First-principles data

YCd4PO4 (P4/mmm) by PBE -> volume 16.9 Å³ per atom